{"compound": "Cd3Hg4ZnS8", "space_group": "Pm", "system": "Ag substituting for Cd (site 3 of 3), 1 in 6", "method": "r²SCAN+D4", "substitution energy [eV]": 2.16}
{"compound": "orthorhombic Mg6CdZnO8", "space_group": "Cmmm", "system": "V_O^0 defect (next to 5 Mg and 1 Zn), 32-atom simulation cell, with respect to the elemental phases", "method": "LDA", "energy of formation [eV]": 6.44}
{"compound": "trigonal Al6N5P", "space_group": "P31m", "system": "V_N^0 defect (site 2 of 2), supercell size: 36 atoms", "method": "TASK", "net spin magnetization integrated over the cell [μ_B]": 0.997, "highest spin magnetic moment among all atomic sites [μ_B]": 0.127}
{"compound": "La4SSe5", "space_group": "Immm", "system": "(100) surface, 4.3 Å film", "method": "r²SCAN", "valence band maximum below the vacuum level [eV]": 5.63}
{"compound": "tetragonal Ca2BiAs", "space_group": "P4/mmm", "method": "r²SCAN+SOC", "cell volume per atom [Å3/atom]": 27.2}
{"compound": "SnGe4O9", "space_group": "C2", "system": "neutral Sn-on-Ge antisite (site 1 of 3), 28-atom cell", "method": "PBE0", "calculated largest energy gap near the Fermi level [eV]": 5.356, "calculated highest occupied to lowest unoccupied eigenvalue gap [eV]": 5.356}
{"compound": "monoclinic Rh3Ru5", "space_group": "P2/m", "method": "r²SCAN", "formation energy per atom [eV/atom]": 0.06}
{"compound": "monoclinic Ga5BAs6", "space_group": "Cm", "system": "Li_i^0 defect, supercell size: 72 atoms", "method": "AM05", "calculated largest energy gap near the Fermi level [eV]": 0.445, "calculated highest occupied to lowest unoccupied eigenvalue gap [eV]": 0.000}
{"compound": "tetragonal Tl2PtCl5Br(1 0 0) slab", "space_group": "I4mm", "system": "10.4 Å thick film", "method": "MACE-MPA-0 (machine-learned potential)", "γ_surf [J m-2]": 0.07}
{"compound": "monoclinic Cd4ZnSeTe4(0 1 0) slab", "space_group": "Cm", "system": "4.5 Å thick film", "method": "HSE", "calculated direct band gap [eV]": 2.812}
{"compound": "CrAl", "space_group": "Pnma", "system": "neutral Al-on-Cr antisite (next to 10 Al and 4 Cr), 32-atom cell, Al-rich", "method": "PET-OMat-S (machine-learned potential)", "energy of formation [eV]": 0.43}
{"compound": "Au3AgSn3", "space_group": "R-3", "system": "Zn substituting for Ag, 1 in 4", "method": "GGA-PBEsol", "DOS near EF (about ±0.4 eV) [states/eV per atom]": 0.363}
{"compound": "trigonal CoNiCu4(11-20) slab", "space_group": "P3m1", "system": "7.5 Å thick film", "method": "GGA-PBEsol", "magnetic moment per atom [μB per atom]": 0.38}
{"compound": "tetragonal Ta5W4Zn(1 0 1) slab", "space_group": "P4/mmm", "system": "6.3 Å thick film", "method": "HSE", "DOS near EF (about ±0.2 eV) [states/eV per atom]": 0.543}
{"compound": "rhombohedral Ba2AuO2I", "space_group": "R-3m", "system": "V_Au^0 defect, supercell size: 24 atoms", "method": "r²SCAN+rVV10", "calculated largest energy gap near the Fermi level [eV]": 2.430, "calculated highest occupied to lowest unoccupied eigenvalue gap [eV]": 0.000}
{"compound": "tetragonal Y2Ge2Bi", "space_group": "P4/mbm", "system": "Sb_Bi defect, 1 out of 6", "method": "LDA", "DOS near EF (about ±0.4 eV) [states/eV per atom]": 0.583}
{"compound": "orthorhombic CdZnO2(0 1 0) slab", "space_group": "Cmc2_1", "system": "12.6 Å thick film", "method": "PET-OMat-S (machine-learned potential)", "γ_surf [J m-2]": 0.91}
{"compound": "rhombohedral CoNi2Al2(10-11) slab", "space_group": "R-3m", "system": "9.1 Å thick film", "method": "GGA-PBEsol", "E_vac − EF [eV]": 4.41}
{"compound": "RbAuC2", "space_group": "P4/mmm", "system": "(110) surface, 6.3 Å film", "method": "SCAN", "calculated direct band gap [eV]": 2.539}
{"compound": "AgInPtO4", "space_group": "Imma", "method": "r²SCAN", "calculated largest energy gap near the Fermi level [eV]": 0.871, "calculated highest occupied to lowest unoccupied eigenvalue gap [eV]": 0.871}
{"compound": "monoclinic Ir10CoAu", "space_group": "C2/m", "method": "GGA-PBEsol", "reflectivity R(λ = 589 nm) [%]": 75.87, "refractive index at 589 nm": 2.877, "refractive index at 193 nm": 0.995}
{"compound": "monoclinic La2Te5", "space_group": "P2_1/m", "system": "Cl_Te defect (site 5 of 5), 1 out of 20", "method": "MVS", "DOS near EF (about ±0.4 eV) [states/eV per atom]": 0.236}
{"compound": "monoclinic Mg4SnSe2STe2", "space_group": "Pm", "method": "r²SCAN", "density [g/cm³]": 4.671, "mean NN distance [Å]": 2.786, "cell parameter a [Å]": 6.981, "b lattice parameter [Å]": 4.033, "c-axis length [Å]": 16.86, "β angle of the conventional unit cell [degrees]": 97.98}
{"compound": "Zn5S2SeTe2", "space_group": "I-4m2", "system": "(100) surface, 4.0 Å film", "method": "r²SCAN+rVV10", "CBM depth below vacuum [eV]": 3.19}
{"compound": "monoclinic PdTeSe(0 1 0) slab", "space_group": "P2_1/m", "system": "5.9 Å thick film", "method": "r²SCAN", "E_vac − EF [eV]": 5.19}
{"compound": "orthorhombic RbSr2BiO5(1 0 0) slab", "space_group": "Immm", "system": "4.2 Å thick film", "method": "r²SCAN", "γ_surf [J m-2]": 0.66}
{"compound": "rock-salt ZrN", "space_group": "Fm-3m", "system": "Lu_Zr defect, 1 out of 27", "method": "GGA-PBEsol", "DOS near EF (about ±0.4 eV) [states/eV per atom]": 0.302}
{"compound": "cubic HgTe", "space_group": "F-43m", "system": "Sb_Hg defect, dopant: Sb, 25%", "method": "r²SCAN", "cell parameter a [Å]": 6.765, "mean dopant–neighbour distance over the 4 closest atoms [Å]": 3.005, "ΔV/V (per-atom volumes) [%]": 8.783}
{"compound": "tetragonal Ba2Zn3In4Sn", "space_group": "P-4m2", "system": "V_Zn^0 defect (5-fold site), supercell size: 30 atoms", "method": "HISS", "DOS near EF (about ±0.4 eV) [states/eV per atom]": 0.345}
{"compound": "monoclinic ZrSeTe", "space_group": "Cm", "system": "nanosheet, 1 layer thick", "method": "HSEsol", "calculated direct band gap [eV]": 0.267}
{"compound": "tetragonal Mn2FeGa", "space_group": "P4/mmm", "system": "H_i^0 defect, 32-atom simulation cell, with respect to the elemental phases", "method": "GGA-PBEsol", "energy of formation [eV]": -0.45}
{"compound": "monoclinic Sn2Ge3STe4", "space_group": "Cm", "method": "r²SCAN", "direction-averaged hole mass mh (harmonic mean) [m_e]": 0.235, "median optical transition energy [eV]": 2.141}